[PBEsol] Au1 In1 S3 [No. 15], (100) biaxial strain, ε = -2.4%: electron effective mass = 0.53 electron masses
[PBE0@PBE] Bi2 Se1 Te2, sheet: calculated smallest direct gap = 2.257 eV